| Formula | Case | Functional | Remark | Result |
|---|---|---|---|---|
| amorphous In-Zn-O with In:Zn = 5:1 | O atom (bonded to 3 In and 1 Zn; 3.34 Å from the defect) at an O vacancy (charge +2; the missing O was bonded to 4 In; nearest metals In at 1.8 Å, In at 2.4 Å, In at 2.9 Å, In at 3.0 Å and Zn at 3.2 Å) | r2SCAN | such values missed their lab check; a learned potential made the glass | ¹⁷O quadrupolar coupling constant C_Q 2.88 MHz; quadrupolar asymmetry 0.41 |
| amorphous Ga-Zn-O with Ga:Zn = 1:1 | O atom (bonded to 3 Ga; 3.57 Å from the defect) at interstitial H (charge -1; as a hydroxyl; nearest metals Zn at 2.4 Å, Zn at 2.5 Å, Ga at 2.6 Å, Zn at 2.7 Å and Ga at 2.9 Å) | LAK on r2SCAN geometries | such values missed their lab check; a learned potential made the glass; metals trap two of the electrons | ¹⁷O quadrupolar coupling constant C_Q 5.30 MHz |
| a-In–Ga–Zn–O with cation ratio In:Ga:Zn = 1:4:1 | O atom (bonded to 2 Ga and 1 Zn; 3.19 Å from the defect) at interstitial H (charge +1; as a hydroxyl; nearest metals Zn at 2.4 Å, Ga at 2.6 Å, In at 2.7 Å, Ga at 2.9 Å and Ga at 3.3 Å) | r2SCAN | such values missed their lab check; a learned potential made the glass | ¹⁷O quadrupolar coupling constant C_Q 5.41 MHz; quadrupolar asymmetry 0.49 |
| amorphous In2O3 | O atom (bonded to 3 In; to 4 In without the defect; 3.35 Å from the defect) at an O vacancy holding one H (charge +1; as H on metal; the missing O was bonded to 4 In; nearest metals In at 2.3 Å, In at 2.4 Å, In at 2.5 Å, In at 2.6 Å and In at 3.5 Å) | r2SCAN | such values missed their lab check; a learned potential made the glass | ¹⁷O quadrupolar coupling constant C_Q 5.34 MHz; quadrupolar asymmetry 0.29 |
| a-In–Ga–Zn–O with cation ratio In:Ga:Zn = 2:1:3 | O atom (bonded to 1 Ga and 2 Zn; 3.67 Å from the defect) at an O vacancy (charge +2; the missing O was bonded to 2 In and 2 Zn; nearest metals Zn at 2.1 Å, In at 2.3 Å, In at 2.3 Å, Zn at 2.4 Å and Zn at 3.5 Å) | HSE06 on r2SCAN geometries | such values missed their lab check; a learned potential made the glass | ¹⁷O quadrupolar coupling constant C_Q 3.32 MHz |
| amorphous In-Ga-O with In:Ga = 1:1 | O atom (bonded to 2 In and 1 Ga; 3.92 Å from the defect) at interstitial H (charge +1; as a hydroxyl; nearest metals In at 2.5 Å, Ga at 2.7 Å, In at 2.7 Å, In at 2.8 Å and Ga at 2.9 Å) | r2SCAN | such values missed their lab check; a learned potential made the glass | ¹⁷O quadrupolar coupling constant C_Q 5.04 MHz; quadrupolar asymmetry 0.13 |
| amorphous Ga-Zn-O with Ga:Zn = 5:1 | O atom (bonded to 1 Ga and 2 Zn; to 2 Ga and 2 Zn without the defect; 2.20 Å from the defect) at an O vacancy holding two H (charge 0; as two H on metals; the missing O was bonded to 2 Ga and 1 Zn; nearest metals Ga at 1.7 Å, Ga at 1.9 Å, Zn at 2.0 Å, Ga at 3.0 Å and Ga at 3.2 Å) | HSE06 on r2SCAN geometries | such values missed their lab check; a learned potential made the glass | ¹⁷O quadrupolar coupling constant C_Q 4.52 MHz |
| amorphous In-Zn-O with In:Zn = 1:3 | O atom (bonded to 1 In and 3 Zn; 2.53 Å from the defect) at interstitial H (charge -1; as H on metal; nearest metals Zn at 1.6 Å, Zn at 1.7 Å, Zn at 2.0 Å, Zn at 2.6 Å and Zn at 3.4 Å) | HSE06 on r2SCAN geometries | such values missed their lab check; a learned potential made the glass; usually not the lowest form at this charge | ¹⁷O quadrupolar coupling constant C_Q -0.89 MHz |
| amorphous Ga$_2$O$_3$ (a-Ga$_2$O$_3$) | O atom (bonded to 3 Ga; 3.27 Å from the defect) at interstitial H (charge +1; as a hydroxyl; nearest metals Ga at 2.5 Å, Ga at 2.5 Å, Ga at 2.8 Å, Ga at 2.9 Å and Ga at 3.2 Å) | LAK on r2SCAN geometries | such values missed their lab check; a learned potential made the glass; includes a lasting rearrangement of the glass | ¹⁷O quadrupolar coupling constant C_Q -4.72 MHz |
| amorphous Ga-Zn oxide (Ga:Zn = 2:1) | O atom (bonded to 1 Ga and 2 Zn; 3.78 Å from the defect) at interstitial H (charge +1; as a hydroxyl; nearest metals Zn at 2.4 Å, Ga at 2.5 Å, Ga at 2.8 Å, Ga at 2.8 Å and Ga at 2.9 Å) | LAK on r2SCAN geometries | such values missed their lab check; a learned potential made the glass; includes a lasting rearrangement of the glass; the sign means little, as η is near 1 | ¹⁷O quadrupolar coupling constant C_Q 3.51 MHz |
| amorphous In-Zn oxide (In:Zn = 1:1) | O atom (bonded to 4 In; 3.24 Å from the defect) at interstitial H (charge -1; as a hydroxyl; nearest metals In at 2.5 Å, In at 2.5 Å, In at 2.7 Å, Zn at 2.8 Å and In at 2.9 Å) | r2SCAN | such values missed their lab check; a learned potential made the glass; it may ionize in a larger cell; metals trap two of the electrons, and in HSE06 such forms are almost never as stable as charge +1 | ¹⁷O quadrupolar coupling constant C_Q 2.78 MHz; quadrupolar asymmetry 0.71 |
| amorphous In-Ga oxide (In:Ga = 1:5) | O atom (bonded to 3 Ga; 3.16 Å from the defect) at an O vacancy holding one H (charge -1; as H on metal; the missing O was bonded to 3 Ga; nearest metals Ga at 1.8 Å, Ga at 1.8 Å, Ga at 2.6 Å, Ga at 3.4 Å and Ga at 3.5 Å) | HSE06 on r2SCAN geometries | such values missed their lab check; a learned potential made the glass; metals trap two of the electrons, and in HSE06 such forms are almost never as stable as charge +1; includes a lasting rearrangement of the glass | ¹⁷O quadrupolar coupling constant C_Q 5.40 MHz |